## tetragonal Cd₂HgZnS₄ (I4̄), point defect Sᵢ (q = 0), 32-atom cell, from the pure elements
HSE06 results
remark: doubtful: it includes the strain energy of another functional's geometry
formation energy: 1.76 eV

## hexagonal SrCu₃Ge₂ (P6₃/mmc), point defect V_{Ge} (q = 0), 36-atom cell, from the pure elements
PBEsol results
remark: doubtful
formation energy: 1.29 eV

## hexagonal Ta₂WMoP₄ (P6̄m2), point defect V_{Ta} (q = 0), 32-atom cell, from the pure elements
r2SCAN results
formation energy: 3.06 eV

## In3PSb2 (P3m1), neutral In-on-P antisite (site 1 of 2), 36-atom cell, from the pure elements
r2SCAN results
remark: doubtful
formation energy: 1.61 eV

## CoPdSb2 (P-3m1), neutral O interstitial, 36-atom cell, from the pure elements
PBEsol results
formation energy: 0.40 eV

## trigonal W₅AlN₆ (P3m1), point defect W_{Al} (q = 0), 48-atom cell, from the pure elements
GAM results
remark: doubtful: it includes the strain energy of another functional's geometry
formation energy: 2.17 eV

## monoclinic AuIn (P2₁/m), point defect Au_{In} (q = 0), 24-atom cell, Au-rich
HSE06 results
remark: doubtful: it includes the strain energy of another functional's geometry
formation energy: 0.39 eV

## TiNb2Ru4Al (R-3m), neutral Nb-on-Ti antisite, 32-atom cell, from the pure elements
SevenNet-0 (machine-learned potential) results
formation energy: 1.21 eV

## tetragonal CeNi₂P₂ (I4/mmm), point defect V_{P} (q = 0), 25-atom cell, from the pure elements
r2SCAN results
formation energy: 2.56 eV

## triclinic Cd₅Hg₂ZnS₈ (P1), point defect Hg_{Cd} (q = 0) (site 3 of 5), 32-atom cell, from the pure elements
PBEsol results
formation energy: 0.92 eV

## Ti3Pt2NiSi3 (P3m1), neutral Pt vacancy (site 2 of 2), 36-atom cell, from the pure elements
optB88-vdW results
remark: doubtful: it includes the strain energy of another functional's geometry
formation energy: 2.60 eV

## Mo2Cr3Fe (R-3m), neutral C interstitial, 24-atom cell, from the pure elements
SevenNet-0 (machine-learned potential) results
remark: doubtful
formation energy: 0.45 eV

## Mg3BN3 (P63/m), neutral Mg vacancy, 28-atom cell, from the pure elements
PET-OMat-S+D3(BJ) (machine-learned potential) results
formation energy: 5.19 eV

## monoclinic Pb₃CdSn₂Te₆ (Pm), point defect V_{Sn} (q = 0) (site 2 of 2), 24-atom cell, from the pure elements
optB88-vdW results
remark: doubtful: it includes the strain energy of another functional's geometry
formation energy: 1.19 eV

## monoclinic Hf₂ZrSn₂S₁₀ (Cm), point defect V_{S} (q = 0) (site 3 of 10), 30-atom cell, from the pure elements
LDA results
remark: doubtful: it includes the strain energy of another functional's geometry
formation energy: 2.04 eV

## monoclinic Pb₄SeTe₃ (Pm), point defect Se_{Te} (q = 0) (site 1 of 3), 32-atom cell, from the pure elements
HSE06 results
formation energy: -0.17 eV

## tetragonal Pd₉AuSn₂ (P4/mmm), point defect V_{Pd} (q = 0) (site 2 of 4), 24-atom cell, from the pure elements
PBEsol results
formation energy: 1.15 eV

## tetragonal MgIn₂Ga₉ (P4/mmm), point defect In_{Ga} (q = 0) (site 1 of 4), 24-atom cell, from the pure elements
HSE06 results
remark: doubtful: it includes the strain energy of another functional's geometry
formation energy: 0.34 eV

## tetragonal Rb₂NaIrCl₆ (I4/m), point defect Clᵢ (q = 0), 30-atom cell, from the pure elements
HSE06 results
remark: doubtful: it includes the strain energy of another functional's geometry
formation energy: 2.06 eV

## orthorhombic BaUO₄ (Pbcm), point defect Fᵢ (q = 0), 24-atom cell, from the pure elements
SOGGA11 results
remark: doubtful: it includes the strain energy of another functional's geometry
formation energy: 0.07 eV

## monoclinic Na₃AlF₆, point defect V_{F} (q = 0) (site 1 of 3), 40-atom cell, from the pure elements
PBEsol results
formation energy: 6.60 eV

## monoclinic NbMo₃As₆ (Cm), point defect V_{As} (q = 0) (site 4 of 6), 30-atom cell, from the pure elements
r2SCAN+D3(BJ)-ATM results
formation energy: 3.14 eV

## hexagonal PtNi₆Sn (P6̄m2), point defect V_{Ni} (q = 0) (site 1 of 2), 24-atom cell, from the pure elements
HSE06 results
remark: doubtful: it includes the strain energy of another functional's geometry
formation energy: 0.60 eV

## hexagonal Hf₆PdIn₂ (P6̄2m), point defect In_{Hf} (q = 0) (13-fold site), 27-atom cell, from the pure elements
LDA results
remark: doubtful: it includes the strain energy of another functional's geometry
formation energy: 0.16 eV

## rhombohedral KGdS₂ (R3̄m), point defect V_{Gd} (q = 0), 28-atom cell, from the pure elements
HSE06 results
remark: doubtful: it includes the strain energy of another functional's geometry
formation energy: 11.11 eV

## tetragonal Sr₂Mg₅In₃ (P4̄m2), point defect In_{Sr} (q = 0), 30-atom cell, from the pure elements
HSE06 results
remark: doubtful: it includes the strain energy of another functional's geometry
formation energy: 1.50 eV

## orthorhombic Ag₁₁CuSn₃Sb (Pmm2), point defect V_{Sn} (q = 0) (next to 12 Ag), 32-atom cell, from the pure elements
PBEsol results
formation energy: 1.41 eV

## tetragonal SrMg₂Sn₂ (P4/nmm), point defect Srᵢ (q = 0), 30-atom cell, from the pure elements
SCAN results
remark: doubtful: it includes the strain energy of another functional's geometry
formation energy: 1.88 eV

## monoclinic Mo₄S₇Te (Cm), point defect V_{Mo} (q = 0) (site 4 of 4), 24-atom cell, from the pure elements
HSE06+D3(BJ) results
remark: doubtful: it includes the strain energy of another functional's geometry
formation energy: 5.76 eV

## tetragonal Ti₄AuAg (P4/mmm), point defect V_{Au} (q = 0), 24-atom cell, from the pure elements
r2SCAN results
formation energy: 2.20 eV

## tetragonal Ag₂ZnAsS₄ (I4̄), point defect V_{Ag} (q = 0) (site 1 of 2), 32-atom cell, from the pure elements
LDA results
remark: doubtful: it includes the strain energy of another functional's geometry
formation energy: 0.69 eV

## triclinic Ca₃LaPt₈ (P1), point defect V_{Ca} (q = 0) (next to 3 Ca, 1 La and 12 Pt), 36-atom cell, from the pure elements
HSE06 results
remark: doubtful: it includes the strain energy of another functional's geometry
formation energy: 2.06 eV